Simulation summary

Task: estimate the hybrid DFT (HSE06) result for ZnCd3S4 (space group Pm-3m) (remark: doubtful).
Answer: computed VBM–CBM gap 0.45 eV

Task: estimate the hybrid DFT (HSE06) result for Cu3Al5 (space group P-6m2) (on the lattice of Ag3Al5).
Answer: computed VBM–CBM gap 0.00 eV